compound; system; method; remark; result
clean TiN(100); "MoO2Cl2 adsorbed on a full inhibitor layer of butanethiol (bound by BuSH → C4H9S* + ½ H2; 5.6 per nm²), in-plane cell area 1.78 nm²"; optB88-vdW//r²SCAN+rVV10; "not checked against measurements; the reference layer relaxed to a lower form"; adsorption energy for molecular (undissociated) adsorption, negative if favourable -0.45 eV
amorphous HfO2 with 6.7 OH per nm²; "reaction O-[C3H9Si]* + Hf(OiPr)4 → O-Hf(OiPr)3* + [C3H9Si]OiPr (Hf(OiPr)4 = tetraisopropoxohafnium) at a full inhibitor layer of (dimethylamino)trimethylsilane (bound by SiMe3(NMe2) + H* → SiC3H9* + C2H7N; 2.5 per nm²), less one molecule per cell,, 1.19 nm² cell"; r²SCAN+rVV10; "not checked against measurements; one patch of a glass that a learned potential made"; "ΔEr for forming the adsorbed products from the non-interacting reactants -1.96 eV; reaction energy to the fully separated products, referenced to the separated reactants -1.20 eV"
amorphous SiO2 surface bearing 4.1 OH groups per nm²; "reaction O-H* + Ru(EtCp)2 → O-Ru(EtCp)* + EtCpH (Ru(EtCp)2 = bis(ethylcyclopentadienyl)ruthenium) at a full inhibitor layer of (3-aminopropyl)triethoxysilane (bound by APTES + H* → SiC7H18NO2* + C2H6O; 1.4 per nm²), less one molecule per cell,, 1.45 nm² slab cell, gas phase at 10 Pa"; transition-state theory on ωB97M-V//r²SCAN+rVV10; "not checked against measurements; one patch of a glass that a learned potential made; the slab has a lower form; with estimated vibrations"; "common logarithm of k_des in s⁻¹ for the volatile product at 250 °C 7.1; log10 of the reactive uptake coefficient at 250 °C -22.2"
bare Ru(0001); "tetrakis(dimethylamido)hafnium adsorbed on a full inhibitor layer of (dimethylamino)dimethyl(octyl)silane (bound by SiMe2(nOct)(NMe2) → SiC12H28N* + ½ H2; 1.9 per nm²), less one molecule per cell,, 1.57 nm² cell"; transition-state theory on rev-vdW-DF2//r²SCAN+rVV10; "not checked against measurements; a better pose may have been missed; the reference layer relaxed to a lower form; with estimated vibrations"; "Arrhenius activation energy for molecular desorption (250 °C) 0.92 eV; log10 of the rate constant for non-dissociative desorption in s⁻¹ at 150 °C 8.1; log10 of the rate constant for non-dissociative desorption in s⁻¹ at 250 °C 10.2; log10 of the rate constant for non-dissociative desorption in s⁻¹ at 350 °C 11.6"
clean W(110) surface; "reaction [C6H6N]* + MoF6 → F* + [C6H6N]MoF5* at a full inhibitor layer of aniline (bound by aniline → C6H6N* + ½ H2; 2.7 per nm²), 1.48 nm² slab cell, gas phase at 10 Pa"; transition-state theory on optB88-vdW//r²SCAN+rVV10; "not checked against measurements; an unconfirmed saddle; with estimated vibrations"; log10 of the rate constant from the adsorbed state in s⁻¹ at 400 °C 4.9
clean Cu(111) surface; "reaction Ru(chd)(CO)3 → Ru(chd)(CO)2* + CO* (Ru(chd)(CO)3 = tricarbonyl(1,3-cyclohexadiene)ruthenium) at a full inhibitor layer of acetylacetone (enol) (bound by Hacac → C5H7O2* + ½ H2; 2.7 per nm²), in-plane cell area 1.48 nm²"; r²SCAN+rVV10; "an unconfirmed saddle; the inhibitors move aside, over an unknown barrier"; "reacting Ru···C separation at the transition state 2.47 Å; reacting Ru···Cu separation at the transition state 2.90 Å; reacting C···Cu separation at the transition state 2.20 Å"